First-principles data

bare monoclinic HfO2(001), S atom (bonded to 2 H, and to Hf of the surface; donating an H bond to O) of intact adsorbed H2S, coverage 0.95 per nm² / r2SCAN ΔSCF on r2SCAN+rVV10 geometries (remark: not checked against measurements; the surface is metastable, as it has a lower form; at best metastable, as a reacted form is lower) / S 2p3/2 binding energy shift relative to S bonded to 2 H in gas-phase H2S -0.71 eV / S 2p3/2 initial-state shift vs. S bound to 2 H in H2S(g) 1.37 eV / final-state contribution to the S 2p3/2 core-level shift relative to S bonded to 2 H in gas-phase H2S -2.08 eV
hydroxylated rutile SnO2(110), with 4.7 terminal OH and 4.7 bridging OH per nm², S atom (in SH; bonded to H, and to Sn of the surface; accepting 2 H bonds from O, donating an H bond to O) of the adsorbed product of the step OH* + H2S → SH* + H2O, coverage 0.78 per nm² / HSE06 ΔSCF on r2SCAN+rVV10 geometries (remark: not checked against measurements; the product may have lower forms) / S 2p3/2 binding energy shift relative to S bonded to 2 H in gas-phase H2S -2.77 eV